Within DD-PBE0 on HSE06 geometries, Ti_{Si} in β-Si3N4 (charge -2, spin 1, about Cs symmetry, nucleus: Ti with 5 N at 1.96 to 2.67 Å, part of the defect and with the most spin) (remark: transition-metal guests' couplings missed their lab check; the orbital term is left out, and may be large) is found to have a ⁴⁷Ti anisotropic hyperfine coupling b (A∥ = a + 2b) of 4.13 MHz. Within DFT-HSE06, H_{i}-H_{i} in rutile (TiO2) (charge +1, spin 1/2, about C1 symmetry, nucleus: Ti with 6 O at 1.87 to 2.03 Å, 2.87 Å from the atom with the most spin) (remark: hardly checked against measurements for such a metal; this charge is never the stable one; the orbital term is left out, and may be large) is found to have a ⁴⁷Ti anisotropic hyperfine coupling b (A∥ = a + 2b) of -1.03 MHz. Within DFT-HSE06, v_{O}-Ti_{Hf} in m-HfO2 (charge -1, spin 1/2, on the O site with 3 Hf at a mean 2.08 Å, about C1 symmetry, nucleus: Ti with 6 O at 2.04 to 2.41 Å, part of the defect and with the most spin) (remark: transition-metal guests' couplings missed their lab check; the orbital term is left out, and may be large) is found to have a ⁴⁷Ti anisotropic hyperfine coupling b (A∥ = a + 2b) of 15.2 MHz.